Calculations on a neutral vacant silver site (Va_Ag) in AgV2O6 (P-1) (36-atom supercell, elemental reference states) with r2SCAN (remark: doubtful: it includes the strain energy of another functional's geometry) yield a formation energy of 2.43 eV.